* an extra Sn atom in amorphous Si4O5N2, charge +2, mean over cells' lowest sites: r2SCAN (remark: a learned potential made the glass) Bader charge of Sn 1.35 e, net spin moment 0.0 μB
* interstitial hydrogen in amorphous indium aluminum zinc oxide (In:Al:Zn = 3:1:2), 154-atom supercell, sample 2, E_F at the CBM, referenced to ½H₂: HISS (remark: a learned potential made the glass; not checked against measurements; includes a lasting rearrangement of the glass) formation energy at the most stable site (charge -1, as a hydroxyl beside two trapped electrons) -0.36 eV
* ZrO₂:Ho (Pca2₁, 6.25% cation-site substitution, 1.56% of O sites vacant for charge balance), fully relaxed, single Zr₃₀Ho₂O₆₃ SQS: HSE06 on r2SCAN+rVV10 geometries (remark: not checked against measurements; 4f levels left out) computed band gap (counting any defect levels) 4.82 eV
* hexagonal HfB₂(10-10) surface (P6/mmm), boron atom 1.72 Å under the outermost atom on the Hf-terminated face of a relaxed 16.3 Å AlB₂-type slab, 1×1 surface unit cell, cut between layers 0.91 Å apart, back face B-terminated: r2SCAN (remark: r2SCAN probably overstates the clean faces' magnetism) outward displacement from the bulk site 0.02 Å, lateral displacement from the bulk site 0.00 Å, Bader charge -0.87 e, shortest B-B distance 1.811 Å
* hexagonal La₂O₃ (P-3m1), substitutional Mn on the La site (Mn_La), charge +1, spin 3/2, about Cs symmetry, nucleus: La with 7 O at 2.35 to 2.71 Å, 4.02 Å from the atom with the most spin, mean of 2 alike: DD-PBE0 on HSE06 geometries (remark: this charge is never the stable one) net spin on the atom (in its Voronoi cell) 0.005 electrons
* the reaction Rh(CH2CHCHCH2)(Cp)* → Rh(CH2CHCCH2)(Cp)* + H* on Rh(211) precovered with 7.3 CO per nm², 1.78 nm² cell: harmonic transition-state theory on optB88-vdW//rev-vdW-DF2 (remark: the same calculation in rev-vdW-DF2 missed its lab check on clean surfaces' barriers; may be too fast, as any rise to the separated fragments isn't counted) log10 of the forward rate constant in s⁻¹ (200 °C) 4.6, log10 of the forward rate constant in s⁻¹ (300 °C) 6.1, log10 of the forward rate constant in s⁻¹ (400 °C) 7.1, log10 of the reaction probability per collision from the gas (300 °C, if the layer doesn't block it) 0.0
* transition state in the aqueous cleavage of the Ge-Si bond of Ge(OH)-Si at a corner of a ten-atom cage cut from silicon and capped with H, as on a (111) face, with Si elsewhere (a cluster model of SiGe) by water, 3 further explicit waters, in pure water, direct path with no adduct; at this point: Ge-O forms, Ge-Si breaks and H transfer: B3LYP-D4/C-PCM Ge-Si distance (bond to the leaving group) 3.896 Å, magnitude of the imaginary frequency 529 cm-1, Ge-O distance (forming bond) 1.889 Å, angle between the forming bond and the bond to the leaving group 56 degrees
* orthorhombic ZrSi₂ (Cmcm), substitutional Ga on the Si site (Ga_Si), lowest-energy inequivalent site, rich limits bounded by the elemental phases or spontaneous vacancy formation, competing compounds not considered: RPBE on r2SCAN geometries (remark: not checked against measurements) solution energy (Zr-rich, Ga from bulk Ga) -0.89 eV, solution energy (Si-rich, Ga from bulk Ga) -0.06 eV
* Zn2SnO4 (P4122) with Mo on 6.25% of the Zn sites (1.5×10²¹ cm⁻³), periodic array of neutral dopants, site beside 6 O, at the undoped r2SCAN lattice, no spin-orbit coupling: TASK on r2SCAN geometries (remark: not checked against measurements) magnetic moment per dopant 3.04 μB, magnetic moment on Mo 2.63 μB, magnetic moment on Mo's neighbors -0.01 μB
* amorphous InGaZnO_x (In/Ga/Zn molar ratio 1/1/4), O atom (bonded to 1 In, 1 Ga and 2 Zn; 2.72 Å from the defect) at an O vacancy holding one H (charge -1; as H on metal; the missing O was bonded to 1 Ga and 2 Zn; nearest metals Ga at 1.6 Å, Zn at 1.7 Å, Zn at 2.3 Å, Zn at 3.1 Å and Zn at 3.2 Å): LAK on r2SCAN geometries (remark: such values missed their lab check; a learned potential made the glass; metals trap two of the electrons, and in HSE06 such forms are almost never as stable as charge +1) quadrupole coupling C_Q of ¹⁷O 2.11 MHz
* monoclinic Al₃YN₄ (Cm), substitutional Bi on the Y site (Bi_Y), ordered phase of the alloy: HSE06 distance from the Bi atom to its nearest neighbour, N (charge -1) 2.29 Å, displacement of the Bi atom from the lattice site (charge -1) 0.27 Å
* OH-covered a-SiO₂ with 4.1 OH sites per nm², reaction (O)2Si(SiCl3)Cl* + H2O → (O)2Si(SiCl3)(OH)* + HCl (co-reactant's ligand exchange; following O-H* + Si2Cl6 → O-Si(SiCl3)Cl2* + HCl and then O-H* + O-Si(SiCl3)Cl2* → (O)2Si(SiCl3)Cl* + HCl; the grafted Si is bonded to two O of the surface; SiCl3 = trichlorosilyl), A_cell = 1.45 nm²: RPBE//r2SCAN+rVV10 (remark: r2SCAN+rVV10 missed its lab check on barriers; a higher saddle may lie on the way; one patch of a glass that a learned potential made) activation barrier (from the adsorbed state) 0.93 eV, transition-state energy (relative to the separated reactants) 0.71 eV, reverse barrier (from the adsorbed products) 1.05 eV